Calculated properties

r2SCAN+rVV10 predicts that rhombohedral SiPF [R3m] has an electron effective mass m* of 0.33 m₀.